r²SCAN+rVV10 run on C₁₀H₁₆N₂S₄ (space group P1̄) finished: stiffness coefficient c24 = 1.3 GPa, stiffness coefficient c25 = 1.1 GPa, stiffness coefficient c26 = -3.1 GPa, stiffness coefficient c34 = -1.2 GPa, stiffness coefficient c35 = 0.1 GPa, stiffness coefficient c36 = 1.1 GPa
r2SCAN run on La-Rh compound LaRh₃ (space group R3̄m) finished: average La Bader charge = 1.47 e, average Rh Bader charge = -0.49 e
r2SCAN run on Rh₂Te (rhodium telluride) (space group Pnma) finished: formation enthalpy = -0.18 eV/atom
r²SCAN+U run on CuIrF6 (space group P-1) finished: atomic volume = 12.2 Å^3/atom
r²SCAN+rVV10 run on BaPbHgO₂Br₂ (space group Cm) finished: energy separation between the two highest valence bands = 0.27 eV
r2SCAN run on Ni₃MnS₄ (nickel manganese sulfide) (space group P4̄3m) finished: total magnetic moment per atom = 0.10 μB/atom
r2SCAN run on Nb7Ru6B8 (space group P6/m), 99Ru Mössbauer spectrum finished: Ru isomer shift relative to Ru metal = -0.14 mm/s, Ru quadrupole interaction eQV_zz = 0.57 mm/s, Vzz(Ru) = 7.39 ×10²¹ V/m², electric field gradient asymmetry η at the ruthenium nucleus = 0.92
HSE06 run on Rb₂AgCl₃ (rubidium silver chloride) (space group Pnma) finished: calculated smallest direct band-gap energy Eg,dir = 4.51 eV, calculated Eg^SOC = 4.45 eV
r2SCAN run on Y-Ru-Sn compound YRuSn (space group Pnma) finished: D(EF) = 0.61 per eV per atom
r2SCAN run on Y-Ir-Zn-Al compound Y₂Ir₂ZnAl (space group Ibam) finished: average Y Bader charge = 1.70 e, average Ir Bader charge = -2.68 e, average Zn Bader charge = 0.14 e, average Al Bader charge = 1.83 e
r²SCAN shifted to the HSE06 gap run on LaAuO (lanthanum gold oxide) (space group R3̄m) finished: ordinary refractive index at 589 nm = 3.61, nc(589 nm) = 4.12
r2SCAN run on RuOF₂ (space group P2₁) finished: formation enthalpy = -1.56 eV/atom
HSE06 run on C6H12N2O2S (space group P-1) finished: calculated band gap Eg = 4.92 eV
r2SCAN run on Zr-Pt-Al compound ZrPtAl₂ (space group Pnma) finished: D(EF) = 0.14 per eV per atom
r2SCAN run on Ta-Nb-W compound TaNb₆W₃ (space group P2₁/m) finished: average Ta Bader charge = -0.07 e, average Nb Bader charge = 0.41 e, average W Bader charge = -0.79 e
r2SCAN run on Ba-Pt-Ag-Zn compound Ba₂PtAgZn (space group P2₁/m) finished: plasma frequency = 2.61 eV, r.m.s. Fermi speed = 3.53 ×10⁵ m/s, ρ0λ product = 28.1 ×10⁻¹⁶ Ω m², lowest free-carrier plasma energy = 1.88 eV, largest intraband plasma frequency = 3.18 eV, resistivity–mean free path product along the best axis = 20.1 ×10⁻¹⁶ Ω m²
r2SCAN run on Sr-Y-Ag compound Sr₃YAg₄ (space group P4/mmm) finished: resistivity × MFP, worst axis = 15.7 ×10⁻¹⁶ Ω m²
r²SCAN+rVV10 run on KNa₂Tl₃Br₆ (potassium sodium thallium bromide) (space group C2/m) finished: Na–Br nearest-neighbor distance = 2.95 Å, K–Br nearest-neighbor distance = 3.16 Å, Tl–Br nearest-neighbor distance = 3.18 Å
r²SCAN+rVV10 run on Sr₂ZnBiSb (strontium zinc bismuth antimonide) (space group Cmc2₁) finished: Vzz(Zn) = -2.31 ×10²¹ V/m², electric field gradient asymmetry η at the zinc nucleus = 0.77, size of the Zn NMR quadrupolar coupling CQ = 6.82 MHz, highest nuclear quadrupole resonance frequency of zinc = 1.87 MHz, Vzz(Bi) = -48.1 ×10²¹ V/m², electric field gradient asymmetry η at the bismuth nucleus = 0.72
r²SCAN + SOC run on C9H11ClN4 (space group P-1) finished: SOC-induced valence-band spin splitting = 0.00 meV, spin-splitting coefficient αVB = 0.00 eV Å, magnitude of the conduction-band spin splitting = 0.00 meV, conduction band spin splitting parameter αc = 0.00 eV Å
r2SCAN run on Mg2PtGe (space group P21/m) finished: Pt–Ge nearest-neighbor distance = 2.56 Å, Mg–Pt nearest-neighbor distance = 2.70 Å
r2SCAN run on V2GaN (space group R-3m) finished: N 2p orbital occupancy per atom = 4.1, occupied N 2p band center relative to the Fermi level = -6.35 eV
r2SCAN run on Ti-Ru-Pt compound TiRuPt (space group Cm) finished: resistivity × MFP, worst axis = 22.3 ×10⁻¹⁶ Ω m²
r2SCAN run on Mg₇PtGe₂ (magnesium platinum germanide) (space group P3m1) finished: unscreened Drude plasma energy = 3.61 eV, minimum unscreened plasma energy over polarizations = 3.34 eV, ħω of the lowest plasmon = 13.32 eV, absorptance averaged over the solar spectrum in the opaque limit = 51 %, visible light transmittance of a 10 nm film = 21 %, energy width ΔE of the hyperbolic window = 0.00 eV
r²SCAN+rVV10 run on Mn₂HfTe₄ (manganese hafnium telluride) (space group C2/m) finished: largest spin magnetic moment in an atom-centered sphere = 4.29 μB
HSE06 run on HgVSbCl₆ (space group P312) finished: calculated smallest direct band-gap energy Eg,dir = 1.47 eV, calculated Eg^SOC = 1.43 eV
r2SCAN run on Ni2IrPt (space group R-3m) finished: imaginary part of the interband dielectric function at 0.5 eV = 141, imaginary part of the interband dielectric function at 0.75 eV = 104, imaginary part of the interband dielectric function at 1 eV = 68, imaginary part of the interband dielectric function at 1.25 eV = 42, imaginary part of the interband dielectric function at 1.5 eV = 34, imaginary part of the interband dielectric function at 2 eV = 23
r2SCAN run on SrCaSi (strontium calcium silicide) (space group P4/nmm) finished: formation enthalpy = -0.50 eV/atom
r2SCAN run on Y-Co compound Y₅Co (space group C2/m) finished: plasma frequency = 1.58 eV, r.m.s. Fermi speed = 2.00 ×10⁵ m/s, ρ0λ product = 42.4 ×10⁻¹⁶ Ω m², lowest free-carrier plasma energy = 0.99 eV, largest intraband plasma frequency = 2.15 eV, resistivity–mean free path product along the best axis = 24.2 ×10⁻¹⁶ Ω m²
r²SCAN+U shifted to the HSE06 gap run on KFeTi2O6 (space group C2/c) finished: direct absorption edge (α = 1 μm⁻¹) = 4.27 eV, calculated offset of the absorption onset above the band gap = 0.07 eV, direct absorption edge (α = 10 μm⁻¹) = 4.47 eV, direct-transition absorption coefficient α(589 nm) = 0.00 per μm, η_max of an ideal 0.5 μm thick solar cell (direct transitions only) = 0.0 %
r2SCAN run on Y-Sc-Au compound Y₂ScAu₆ (space group C2/m) finished: Vzz(Y) = 1.70 ×10²¹ V/m², electric field gradient asymmetry η at the yttrium nucleus = 0.60, Vzz(Sc) = 0.47 ×10²¹ V/m², electric field gradient asymmetry η at the scandium nucleus = 0.98, size of the Sc NMR quadrupolar coupling CQ = 2.52 MHz, highest nuclear quadrupole resonance frequency of scandium = 0.484 MHz
HSE06 run on C₂H₂N₄O₁₂ (space group P2₁/c) finished: calculated smallest direct band-gap energy Eg,dir = 5.89 eV, calculated Eg^SOC = 5.89 eV